We ran r²SCAN, without spin-orbit coupling, averaged at 300 K, over all directions on Ca2CdP2 (space group Cmc21) and found that its mean hole mass is 0.51 mₑ. We ran r²SCAN, without spin-orbit coupling, averaged at 300 K, over all directions on MgBeSi2P4 (space group I-4) and found that its mean hole mass is 0.65 mₑ.